Calculated properties

orthorhombic vanadium sesquioxide (V₂O₃) [Ibca, orthorhombic] by r2SCAN+U (remark: the magnetic order is undecided) → maximum local moment m_max 1.54 μB, μ0M 0.00 T, lowest energy among non-FM spin configurations, referenced to FM -1 meV per magnetic atom; vs experiment: V2O3 (monoclinic, C2/c): ordered moment = 1.2 μB (for V, low-temperature insulating phase)
tetragonal Cu₂FeAlS₄ (copper iron aluminum sulfide) [I-42m, tetragonal] by r²SCAN → maximum local moment m_max 3.52 μB, μ0M 0.00 T, lowest energy among non-FM spin configurations, referenced to FM -55 meV per magnetic atom
monoclinic CuZn₂O₃ (copper zinc oxide) [C2/c, monoclinic] by r²SCAN → maximum local moment m_max 0.62 μB, μ0M 0.00 T, lowest energy among non-FM spin configurations, referenced to FM -8 meV per magnetic atom
orthorhombic Y₃TiO₆ (yttrium titanium oxide) [Cmmm, orthorhombic] by r2SCAN+U → maximum local moment m_max 0.63 μB, μ0M 0.00 T, lowest energy among non-FM spin configurations, referenced to FM -66 meV per magnetic atom
monoclinic CuZnV₂O₆ (copper zinc vanadium oxide) [C2/c, monoclinic] by r2SCAN+U (remark: the magnetic order is undecided) → maximum local moment m_max 1.50 μB, μ0M 0.10 T, lowest energy among non-FM spin configurations, referenced to FM 0.0 meV per magnetic atom
tetragonal Ni₉N (nickel nitride) [I4/mmm, tetragonal] by r²SCAN (remark: the magnetic order is undecided) → maximum local moment m_max 0.81 μB, μ0M 0.00 T, absolute value of the spin polarization at EF 0.00 %, lowest energy among non-FM spin configurations, referenced to FM -2 meV per magnetic atom
La7Zr5Os3O28 [R-3m] by r²SCAN → maximum local moment m_max 1.24 μB, μ0M 0.00 T, lowest energy among non-FM spin configurations, referenced to FM -140 meV per magnetic atom
cubic intermetallic Mn₂IrAl [F-43m, cubic] by r²SCAN (remark: the magnetic order is undecided) → maximum local moment m_max 3.63 μB, μ0M 0.00 T, absolute value of the spin polarization at EF 0.00 %, lowest energy among non-FM spin configurations, referenced to FM -31 meV per magnetic atom
orthorhombic Rb₂CrTe₂ (rubidium chromium telluride) [Cmce, orthorhombic] by r2SCAN+rVV10 (remark: the magnetic order is undecided) → maximum local moment m_max 3.84 μB, μ0M 0.00 T, absolute value of the spin polarization at EF 0.00 %, lowest energy among non-FM spin configurations, referenced to FM -0.8 meV per magnetic atom
orthorhombic intermetallic MoMnCo₂ [Cmcm, orthorhombic] by r²SCAN → maximum local moment m_max 3.50 μB, μ0M 1.57 T, absolute value of the spin polarization at EF 50 %, lowest energy among non-FM spin configurations, referenced to FM 56 meV per magnetic atom
YWO4 [Cmmm] by r2SCAN+U → maximum local moment m_max 0.44 μB, μ0M 0.00 T, lowest energy among non-FM spin configurations, referenced to FM -1 meV per magnetic atom
Fe2HfSe4 [C2/m] by r2SCAN+U+rVV10 → maximum local moment m_max 3.37 μB, μ0M 0.00 T, lowest energy among non-FM spin configurations, referenced to FM -149 meV per magnetic atom